Simulation summary

Si4TaW (space group No. 12), [100] axis strained uniaxially by -1.5%
functional: BLYP
N(E) within ~0.2 eV of EF: 0.239 states/eV per atom

GeSSe (space group No. 164)
functional: r2SCAN+rVV10
N(E) within ~0.2 eV of EF: 0.130 states/eV per atom

PdPt2RuSi4 (space group No. 6)
functional: PBE
N(E) within ~0.2 eV of EF: 0.279 states/eV per atom

Co2FeNi (space group No. 123)
functional: PBEsol
N(E) within ~0.2 eV of EF: 0.912 states/eV per atom
⟨vF⟩: 3.028 10⁵ m/s
spin polarisation of the electronic states near the Fermi level: -58.39 %
maximum local spin moment: 2.583 μB

C3Pb4Si (space group No. 156)
functional: r²SCAN
N(E) within ~0.2 eV of EF: 0.284 states/eV per atom

Mn3CoSi4 (space group R3), -1% uniaxial strain along [0001]
functional: vdW-DF-cx
N(E) within ~0.2 eV of EF: 0.723 states/eV per atom
spin polarisation of the electronic states near the Fermi level: -7.11 %
maximum local spin moment: 0.477 μB

AuGeLu (space group No. 186), [0001] axis strained uniaxially by +0.5%
functional: optB88-vdW
remark: doubtful
N(E) within ~0.2 eV of EF: 0.151 states/eV per atom

GeSi3TaTi3 (space group No. 25), ε_biax = +2.4% in the (001) plane
functional: PBEsol
N(E) within ~0.2 eV of EF: 0.615 states/eV per atom
elastic strain energy: 7.778 meV atom⁻¹
direction-averaged in-plane stress σip (positive for tension): 3.505 GPa

C2TaV (space group No. 166)
functional: TPSS
N(E) within ~0.2 eV of EF: 0.402 states/eV per atom
⟨vF⟩: 4.995 10⁵ m/s

CuS2Zn (space group No. 26)
functional: AM05
N(E) within ~0.2 eV of EF: 0.669 states/eV per atom

Ta2VC3 (space group P-3m1), -2.4% uniaxial strain along [0001], other dimensions held
functional: PBE
N(E) within ~0.2 eV of EF: 0.400 states/eV per atom
elastic strain energy: 10.63 meV atom⁻¹
stress along the uniaxial loading direction (positive for tension): -13.52 GPa

Bi2NiO6Sn (space group No. 8)
functional: PBE
remark: not the ground state
N(E) within ~0.2 eV of EF: 0.032 states/eV per atom
spin polarisation of the electronic states near the Fermi level: 3.34 %

MoPtSi4Ti2 (space group No. 6)
functional: PBE
N(E) within ~0.2 eV of EF: 0.461 states/eV per atom

B2 CoFe (space group Pm-3m)
functional: revTPSS
N(E) within ~0.2 eV of EF: 0.624 states/eV per atom
spin polarisation of the electronic states near the Fermi level: -53.45 %
maximum local spin moment: 2.768 μB
measured: ordered moment 3.05 μB (ordered CsCl type, for Fe, approximate)

ordered NiGe0.5Si0.5 (space group No. 31), ε_biax = +2% in the (010) plane
functional: optB88-vdW
N(E) within ~0.2 eV of EF: 0.334 states/eV per atom

In2B2N3P (space group Pmm2)
functional: rSCAN
N(E) within ~0.2 eV of EF: 0.386 states/eV per atom

L10 FeNi, under biaxial strain of +2% in the (001) plane, other dimensions fixed
functional: PW91
N(E) within ~0.2 eV of EF: 0.636 states/eV per atom
⟨vF⟩: 4.630 10⁵ m/s
spin polarisation of the electronic states near the Fermi level: -44.92 %
maximum local spin moment: 2.660 μB
measured: unstrained Fe0.5Ni0.5 (alloy, Fm-3m): ordered moment 2.6 μB (for Fe, neutron diffraction and magnetometry)

hcp Au (space group P63/mmc)
functional: r²SCAN
N(E) within ~0.2 eV of EF: 0.286 states/eV per atom
⟨vF⟩: 13.85 10⁵ m/s

AuPb4 (space group No. 68), [100]–[001] shear strain: +1.8%
functional: r²SCAN
N(E) within ~0.2 eV of EF: 0.475 states/eV per atom

VMn (space group Pm-3m), +1.8% shear strain between [001] and [110]
functional: TPSS
remark: doubtful
N(E) within ~0.2 eV of EF: 0.316 states/eV per atom

Ag5InSn2 (space group Pmm2), at 4 GPa
functional: PBE+D3(BJ)
N(E) within ~0.2 eV of EF: 0.274 states/eV per atom

WMoCo2 (space group Cmmm)
functional: PBE
N(E) within ~0.2 eV of EF: 0.586 states/eV per atom
⟨vF⟩: 4.975 10⁵ m/s

Cd3Ga2Pt3 (space group No. 25)
functional: WC
N(E) within ~0.2 eV of EF: 0.341 states/eV per atom

AgZn (space group P4/mmm)
functional: LDA
N(E) within ~0.2 eV of EF: 0.236 states/eV per atom
⟨vF⟩: 14.72 10⁵ m/s